Simulation summary

near-interfacial oxygen vacancy in the Al2O3/Ge(001) system, 1.4 Å into the amorphous Al2O3 from interface 1, the upper (001) face of Ge against Al2O3, at a site bonded to 1 Al + 1 Ge / r²SCAN (remark: one site in one model; includes a wider rearrangement of the stack; the carrier is trapped on other atoms nearby; not converged with the cell's size; a lower structure may be missing; the same calculation in HSE06 missed its lab check) / effective correlation energy U_eff at charge state +1: -0.67 eV
N on O's site in amorphous In-Ga-Zn oxide (In:Ga:Zn = 2:1:2), at an O site originally bonded to Ga at 1.90 Å, Zn at 2.05 Å, Zn at 2.05 Å, Zn at 2.05 Å / r²SCAN (remark: a learned potential made the glass; not checked against measurements, and a related check on crystals missed; a single hole may be bound too weakly; one site in one model) / correlation energy U including structural relaxation: -0.55 eV
N_O in a-InGaZnO4 (cooling rate 270 K/ps), at an O site originally bonded to Ga at 1.84 Å, Zn at 2.05 Å, In at 2.14 Å, Zn at 2.18 Å / r²SCAN (remark: a learned potential made the glass; not checked against measurements, and a related check on crystals missed; a single hole may be bound too weakly; one site in one model; the holes would rather be in the valence band) / correlation energy U including structural relaxation: 0.64 eV
N-doped amorphous In-Ga-O (one N_O, In:Ga = 1:2), at an O site originally bonded to Ga at 1.79 Å, Ga at 1.83 Å / DD-PBE0 (remark: a learned potential made the glass; not checked against measurements, and a related check on crystals missed; a single hole may be bound too weakly; one site in one model) / correlation energy U including structural relaxation: -0.21 eV
interstitial O2 molecule in a-InGaZnO of composition In:Ga:Zn = 4:2:3, at a site beside a void where it rests at charge 0 as a triplet O2 molecule, with O bonded to no metal, and O bonded to no metal / r²SCAN (remark: a learned potential made the glass; not checked against measurements, and a related check on crystals missed; one site in one model) / correlation energy U including structural relaxation: 0.45 eV
O vacancy near where Al2O3 meets the cation-terminated (001) face of In0.5Ga0.5As, 0.8 Å into the amorphous Al2O3 from interface 2, the lower cation-terminated (001) face of In0.5Ga0.5As against Al2O3, at a site bonded to 1 Al + 1 Ga + 1 In / HISS (remark: one site in one model; includes a wider rearrangement of the stack; a lower structure may be missing; the same calculation in HSE06 missed its lab check) / effective correlation energy U_eff at charge state +1: -0.59 eV
substitutional N at the O site in a-InGaZnO with In:Ga:Zn = 3:2:1, at an O site originally bonded to Ga at 1.88 Å, Ga at 1.89 Å, In at 2.25 Å, In at 2.29 Å / HISS (remark: a learned potential made the glass; not checked against measurements, and a related check on crystals missed; a single hole may be bound too weakly; one site in one model) / correlation energy U including structural relaxation: -0.16 eV
O interstitial in an amorphous Ga-Zn mixed oxide (Ga:Zn = 1:2 by moles of metal), at a site where it rests at charge 0 as a peroxide ion, with O bonded to Zn at 1.97 Å, Ga at 2.21 Å, Zn at 2.24 Å, and O bonded to Zn at 1.93 Å, Zn at 2.00 Å / HSE06 (relaxed in HSE06) (remark: a learned potential made the glass; not checked against measurements, and a related check on crystals missed; one site in one model; includes a lasting rearrangement of the glass) / correlation energy U including structural relaxation: -0.68 eV
near-interfacial H_i defect in an a-Al2O3/a-InGaZnO4 stack, 0.5 Å into the amorphous InGaZnO4 from interface 1, bonded to 1 O at charge +1, bonded to 1 Ga + 1 Zn at charge -1 / HISS (remark: one site in one model; the same calculation in HSE06 missed its lab check) / effective correlation energy U_eff at charge state 0: -4.28 eV
O2 as a molecular interstitial in an amorphous oxide with cation composition Ga:Zn = 1:5, at a site beside a void where it rests at charge 0 as a triplet O2 molecule, with O bonded to Zn at 2.49 Å, and O bonded to no metal / DD-PBE0 (remark: a learned potential made the glass; not checked against measurements, and a related check on crystals missed; one site in one model) / correlation energy U including structural relaxation: 0.08 eV
an O vacancy near the interface of Al2O3 on GaN(0001), 3.1 Å into the amorphous Al2O3 from interface 1, the Ga face, (0001), of GaN against Al2O3, at a site bonded to 3 Al / r²SCAN (remark: one site in one model; not converged with the cell's size; a lower structure may be missing; the same calculation in HSE06 missed its lab check) / effective correlation energy U_eff at charge state +1: -0.33 eV
Al dangling bond (backed by three N) near the interface of Si3N4 on the polar faces of Al0.25Ga0.75N, 0.7 Å into the Al0.25Ga0.75N from interface 1, the metal face, (0001), of Al0.25Ga0.75N against Si3N4 / HSE06 (remark: one site in one model; this method failed its lab check on Si and SiC) / effective correlation energy U_eff at charge state 0: 0.81 eV
near-interfacial O_i defect in an a-HfO2/a-InGaZn4O7 stack, 4.3 Å into the amorphous HfO2 from interface 1, bonded to 2 Hf + 1 O at charge +2, bonded to 3 Hf at charge -2 / HSE06 (remark: one site in one model; not converged with the cell's size; this method missed its lab check) / effective correlation energy U_eff at charge state +1: 0.43 eV / effective correlation energy U_eff at charge state 0: 1.39 eV / effective correlation energy U_eff at charge state -1: -1.09 eV
V_Si near the 4H-SiC/SiO2 interface, SiO2 on both polar faces, 0.7 Å into the 4H-SiC from interface 1, the Si face, (0001), of 4H-SiC against SiO2, at a site bonded to 3 C + 1 O / TASK (remark: one site in one model; the defect moves or rebonds away from this site; includes a wider rearrangement of the stack; its rebonding leaves an atom further out short of a bond; a broken-symmetry spin state; the same calculation in HSE06 missed its lab check) / effective correlation energy U_eff at charge state 0: -0.57 eV
N on O's site in amorphous In-Ga oxide (In:Ga = 3:1), at an O site originally bonded to Ga at 1.89 Å, Ga at 1.98 Å, In at 2.15 Å, In at 2.45 Å / DD-PBE0 (remark: a learned potential made the glass; not checked against measurements, and a related check on crystals missed; a single hole may be bound too weakly; one site in one model) / correlation energy U including structural relaxation: -0.77 eV
O2 as a molecular interstitial in an amorphous oxide with cation composition In:Ga = 1:1, at a site beside a void where it rests at charge 0 as a triplet O2 molecule, with O bonded to In at 2.43 Å, and O bonded to In at 2.42 Å / HSE06 (remark: a learned potential made the glass; not checked against measurements, and a related check on crystals missed; one site in one model) / correlation energy U including structural relaxation: 0.77 eV
Ge dangling bond back-bonded to three Si atoms near the SiO2/relaxed Si0.75Ge0.25(001) interface, 0.6 Å into the Si0.75Ge0.25 from interface 2 / r²SCAN (remark: one site in one model; the same calculation in HSE06 failed its lab check on Si and SiC) / effective correlation energy U_eff at charge state 0: 0.67 eV
substitutional N at the O site in a-InGaZnO with In:Ga:Zn = 2:2:1, at an O site originally bonded to Ga at 1.82 Å, Ga at 1.86 Å, Zn at 1.95 Å / r²SCAN (remark: a learned potential made the glass; not checked against measurements, and a related check on crystals missed; a single hole may be bound too weakly; one site in one model) / correlation energy U including structural relaxation: 1.13 eV
near-interfacial V_O in model 2 of an amorphous SiO2/InGaZnO4 bilayer, both layers amorphous, 3.0 Å into the amorphous SiO2 from interface 2, at a site bonded to 2 Si / HSE06 (remark: one site in one model; a nearby site is lower; a lower state of another sort isn't counted; this method missed its lab check) / effective correlation energy U_eff at charge state +1: -1.76 eV
amorphous indium gallium zinc oxide (In:Ga:Zn = 2:1:1 in atomic ratio) with interstitial oxygen, at a site where it rests at charge 0 as a peroxide ion, with O bonded to In at 2.25 Å, In at 2.30 Å, In at 2.63 Å, and O bonded to In at 2.18 Å, In at 2.29 Å, In at 2.30 Å / r²SCAN (remark: a learned potential made the glass; not checked against measurements, and a related check on crystals missed; a single hole may be bound too weakly; one site in one model; includes a lasting rearrangement of the glass) / correlation energy U including structural relaxation: -0.32 eV
an O vacancy near the interface of Al2O3 on 4H-SiC(0001), 5.9 Å into the amorphous Al2O3 from interface 1, the Si face, (0001), of 4H-SiC against Al2O3, at a site bonded to 3 Al / TASK (remark: one site in one model; includes a wider rearrangement of the stack; not converged with the cell's size; a lower structure may be missing; the same calculation in HSE06 missed its lab check) / effective correlation energy U_eff at charge state +1: -1.06 eV
substitutional N at the O site in a-InGaZnO with In:Ga:Zn = 1:3:2, mean over sites / HISS (remark: a learned potential made the glass; not checked against measurements, and a related check on crystals missed; a single hole may be bound too weakly) / correlation energy U including structural relaxation: 0.34 eV
V_O near the a-HfO2/1L-WSe2 interface, 3.5 Å into the amorphous HfO2 from interface 2, at a site bonded to 4 Hf / HISS (remark: one site in one model; not converged with the cell's size; a lower structure may be missing; the same calculation in HSE06 missed its lab check) / effective correlation energy U_eff at charge state +1: -0.75 eV
a Si dangling bond (backed by three O) near the interface of SiO2 on Si(110) (model 2), 3.5 Å into the amorphous SiO2 from interface 1 / HISS (remark: one site in one model; not converged with the cell's size; the same calculation in HSE06 missed its lab check) / effective correlation energy U_eff at charge state 0: 1.48 eV
interstitial O in amorphous In2O3, at a site where it rests at charge 0 as a peroxide ion, with O bonded to In at 2.17 Å, In at 2.46 Å, In at 2.46 Å, and O bonded to In at 2.12 Å, In at 2.22 Å / HSE06 (relaxed in HSE06) (remark: a learned potential made the glass; not checked against measurements, and a related check on crystals missed; one site in one model; includes a lasting rearrangement of the glass) / correlation energy U including structural relaxation: -0.90 eV
substitutional N at the O site in a-InGaZnO with In:Ga:Zn = 3:1:1, at an O site originally bonded to In at 2.06 Å, In at 2.06 Å, In at 2.17 Å / HISS (remark: a learned potential made the glass; not checked against measurements, and a related check on crystals missed; a single hole may be bound too weakly; one site in one model) / correlation energy U including structural relaxation: 0.42 eV
regular Hf atom (as a self-trapping site) near the interface of amorphous HfO2 on amorphous SiO2, 1.7 Å into the amorphous HfO2 from interface 1, at a site bonded to 6 O / HISS (remark: one site in one model; the same calculation in HSE06 missed its lab check) / effective correlation energy U_eff at charge state -1: 0.54 eV
interstitial O in amorphous In-Zn oxide (In:Zn = 1:2), at a site where it rests at charge 0 as a peroxide ion, with O bonded to Zn at 1.95 Å, Zn at 2.30 Å, In at 2.31 Å, and O bonded to Zn at 1.93 Å, Zn at 2.11 Å, Zn at 2.41 Å / DD-PBE0 (remark: a learned potential made the glass; not checked against measurements, and a related check on crystals missed; a single hole may be bound too weakly; one site in one model) / correlation energy U including structural relaxation: -0.56 eV
Ga dangling bond back-bonded to three N atoms near the interface of SiO2 on the polar faces of GaN, 0.6 Å into the GaN from interface 1, the Ga face, (0001), of GaN against SiO2 / r²SCAN (remark: one site in one model; the same calculation in HSE06 failed its lab check on Si and SiC) / effective correlation energy U_eff at charge state 0: 0.67 eV
O vacancy in the interfacial region of orthorhombic Hf0.5Zr0.5O2(100) on amorphous SiO2, 3.0 Å into the orthorhombic Hf0.5Zr0.5O2 from interface 1, at a site bonded to 2 Hf + 2 Zr / r²SCAN (remark: one site in one model; the same calculation in HSE06 missed its lab check) / effective correlation energy U_eff at charge state 0: 0.83 eV / effective correlation energy U_eff at charge state -1: 0.08 eV
self-trapped holes (a peroxide at charge +2) in amorphous In-Ga oxide (In:Ga = 1:5), on atoms within a few Å of an O site at the top of the valence band, originally bonded to Ga at 1.77 Å, Ga at 1.81 Å / r²SCAN (remark: a learned potential made the glass; not checked against measurements, and a related check on crystals missed; a single hole may be bound too weakly; one site in one model; the holes would rather be in the valence band) / correlation energy U including structural relaxation: 0.07 eV
an interstitial O2 molecule in amorphous In-Ga-Zn oxide (In:Ga:Zn = 1:1:2), at a site beside a void where it rests at charge 0 as a triplet O2 molecule, with O bonded to no metal, and O bonded to no metal / r²SCAN (remark: a learned potential made the glass; not checked against measurements, and a related check on crystals missed; one site in one model) / correlation energy U including structural relaxation: 0.35 eV